compound; system; method; CN_eff(O); mean bond length at O sites [Å]
Ce-doped antipolar orthorhombic Pbca Hf0.5Zr0.5O2 with 12.5% of the cation sites occupied by Ce; epitaxially strained to the (001) plane of the polar phase at +2% biaxial strain, in its own lowest-energy orientation, single Hf14Zr14Ce4O64 SQS; r²SCAN+rVV10; 3.4; 2.169
Li-Sc codoped zincblende ZnO with 16.7% and 16.7% of the cations replaced, respectively; fully relaxed, single Zn32Li8Sc8O48 SQS; r²SCAN+rVV10; 4.0; 1.972
Pca2₁ HfO2 with Sc on 6.25% and V on 6.25% of the cation sites; fully relaxed, single Hf28Sc2V2O64 SQS; r²SCAN+rVV10; 3.2; 2.094
B1-phase ZnO with Li occupying 16.7% and Al occupying 16.7% of cation sites; fully relaxed, single Zn32Li8Al8O48 SQS; r²SCAN+rVV10; 5.6; 2.065
Lu-substituted polar orthorhombic Hf0.5Zr0.5O2 with Lu on 6.25% of cation sites and 1.56% of the O sites vacant to compensate it; epitaxially strained to the (111) plane of the polar phase at 0% biaxial strain, in its own lowest-energy orientation, single Hf15Zr15Lu2O63 SQS; r²SCAN+rVV10; 3.4; 2.139
magnesium and tantalum co-doped ZrO2, monoclinic P21/c polymorph, 6.25% and 12.5% of cation sites respectively; fully relaxed, single Zr26Ta4Mg2O64 SQS; r²SCAN+rVV10; 3.4; 2.123
antipolar orthorhombic (Pbca) Hf0.5Zr0.5O2 with Ba on 3.12% of the cation sites and compensating vacancies on 1.56% of the O sites; clamped to the polar phase's (001) plane at -2% biaxial strain, in its own lowest orientation, one quasi-random Zr16Hf15BaO63 cell; r²SCAN+rVV10; 3.3; 2.136
(Ga, V):ZrO2, antipolar orthorhombic Pbca, Ga/(all cations) = 9.38%, V/(all cations) = 9.38%; fully relaxed, single Zr26Ga3V3O64 SQS; r²SCAN+rVV10; 3.1; 2.079
Pca2₁ HfO2 with La on 6.25% and Nb on 6.25% of the cation sites; epitaxially strained to the (001) plane of the polar phase at 0% biaxial strain, in its own lowest-energy orientation, single Hf28La2Nb2O64 SQS; r²SCAN+rVV10; 3.3; 2.131
Al-substituted polar orthorhombic Hf0.5Zr0.5O2 with Al on 12.5% of cation sites and 3.12% of the O sites vacant to compensate it; epitaxially strained to the (001) plane of the polar phase at -2% biaxial strain, in its own lowest-energy orientation, single Hf14Zr14Al4O62 SQS; r²SCAN+rVV10; 3.2; 2.089